Calculated properties

## orthorhombic indium antimonide (InSb) [Pmmn]
PBEsol results
calculated VBM–CBM gap: 0.00 eV
observed: InSb (ZnS type, F-43m): band gap = 0.17 eV (298 K)

## hexagonal Sr₂PtAgAs₂ [P6̄m2], Cd substituting for Ag (CdAg), substituted fraction x = 1/4
PBEsol results
a-axis lattice constant: 4.363 Å
c: 8.718 Å
average bond length at the dopant site (3 nearest neighbors): 2.551 Å
relative change in volume per atom: 0.842 %

## (100) tetragonal hafnium oxide surface, 3.6-Å-thick slab
rev-vdW-DF2 results
ionization potential (IP): 6.44 eV

## zincblende cadmium sulfide, neutral interstitial H atom (Hᵢ), in the sulfur-rich limit, using a cell of 32 atoms
PBEsol results
defect formation enthalpy ΔHf: 1.68 eV

## VOBr [Pmmn]
LDA results
remark: doubtful: it includes the strain energy of another functional's geometry
formation energy: -1.96 eV per atom

## (112̄0) trigonal GaAlB₂N₄ surface [P3m1], 7.2-Å-thick slab
PBEsol results
ionization potential (IP): 5.14 eV

## (010) orthorhombic MoGeSi surface [Fdd2], 4.4-Å-thick slab
PBEsol results
E_surf: 1.91 J/m^2

## B2 AlPd, neutral Pd-site vacancy (VPd), in the aluminum-rich limit, using a cell of 32 atoms
SevenNet-0 (machine-learned potential) results
defect formation enthalpy ΔHf: -0.38 eV

## monoclinic HfPtSe₂Te₂ [Pm], 2D slab, 1 layer thick
PBE+D3(BJ) results
formation energy: -0.52 eV per atom

## (112̄0) delafossite AuAlO₂ surface [R3̄m], 8.7-Å-thick slab
PBE results
calculated VBM–CBM gap: 0.74 eV

## AgCrS2 [R3m], (11-20) surface, 6.9 Å film
vdW-DF-cx results
largest local magnetic moment (spin contribution): 3.080 μ_B

## hcp Ir [P63/mmc], neutral Ir vacancy, 36-atom cell
PBEsol results
N(E) within ~0.4 eV of EF: 1.155 states/eV per atom

## gallium phosphide (GaP), (110) facet, 15.4-Å-thick slab
PET-MAD-S 1.6+D3(BJ) (machine-learned potential) results
E_surf: 1.05 J/m^2
observed: surface energy = 1.9 J/m² (zinc-blende, (110) face)

## Sb₂Se₂Te, As substituting for Te (AsTe) in a sheet, substituted fraction x = 1/7
PBE results
remark: doubtful: the moment doesn't fit the electron count, so bands are partly filled on this k-mesh
total spin moment per cell: 0.724 μ_B
largest local magnetic moment (spin contribution): 0.030 μ_B

## hexagonal MoSeTe [P6̄m2], Cr substituting for Mo (CrMo) (next to 6 Se), substituted fraction x = 1/8
rev-vdW-DF2 results
remark: doubtful
energy of substitution: 0.88 eV

## rock-salt InAs [Fm-3m]
PBE+D3(BJ) results
N(E) within ~0.2 eV of EF: 0.599 states/eV per atom
mean carrier speed at the Fermi energy: 8.121 10⁵ m/s

## trigonal Mn₃Ti₂NbP₆ [P3̄1m]
revTPSS results
remark: doubtful: it includes the strain energy of another functional's geometry
formation energy: -0.81 eV per atom

## (110) B2 rubidium bromide surface, 8.6-Å-thick slab
PBE results
ionization potential (IP): 4.94 eV

## (010) monoclinic Fe₂CoNi surface [Cm], 7.5-Å-thick slab
LDA results
magnetization M: 1.94 μ_B/atom

## cubic Ge₅C₃ [P4̄3m]
PBE results
incompressibility: 124 GPa

## B1 zirconium nitride, neutral native N interstitial (Nᵢ), in the zirconium-rich limit, using a cell of 32 atoms
PET-OMat-S (machine-learned potential) results
defect formation enthalpy ΔHf: 6.51 eV

## (101̄0) 6H-zinc sulfide surface, 4.4-Å-thick slab
PBEsol results
EA: 4.18 eV
observed: ZnS (cubic, F-43m): electron affinity = 3.9 eV (298 K)

## rhombohedral ordered In₀.₅Ga₀.₅P [R3m], (0001) biaxial strain ε = -1% (a {111} plane of the underlying cubic structure)
PBE results
a-axis lattice constant: 4.012 Å
c: 40.05 Å

## monoclinic ordered In₀.₄Ga₀.₆N [C2], neutral N-site vacancy (VN) (site 2 of 3), 30-atom supercell
PBEsol results
mean outward relaxation of the nearest neighbours around the defect: -0.038 Å
largest displacement magnitude among host-lattice atoms: 0.217 Å

## (112̄0) hexagonal HfWN₂ surface [P6̄m2], 7.3-Å-thick slab
PBEsol results
N(E) within ~0.2 eV of EF: 0.282 states/eV per atom

## (111) fluorite-type nickel disilicide surface, 9.3-Å-thick slab
PBE results
work function Φ: 4.51 eV
observed: NiSi2 (Fm-3m): work function = 5.03 eV

## In₆TeSe₃S₂, Bi substituting for S (BiS) in a sheet, substituted fraction x = 1/6
PBEsol results
remark: doubtful
work function Φ: 5.61 eV

## orthorhombic aluminum phosphide (AlP) [Imm2], neutral P-site vacancy (VP), -1% biaxial strain in the (110) plane, 32-atom supercell
PBE results
total spin moment per cell: 0.998 μ_B
largest local magnetic moment (spin contribution): 0.321 μ_B

## (0001) hcp lutetium surface, 10.9-Å-thick slab
PBEsol results
remark: doubtful: it includes the strain energy of another functional's geometry
E_surf: 1.27 J/m^2

## ordered Ga₀.₅Al₀.₅N, (100) thin film, ~10 Å thick ({11-20} of the parent hexagonal lattice), outermost Al replaced by Sb
PBE+D3 results
EA: 2.89 eV

## tetragonal ordered Al₀.₅In₀.₅N [P4̄m2]
r2SCAN+D4 results
alloy formation enthalpy from the F4̄3m parent compounds InN and AlN: 63.47 meV atom⁻¹

## (001) monoclinic Ir₂SbAsS₂ surface [P2₁], 17.7-Å-thick slab
PBE results
ionization potential (IP): 4.95 eV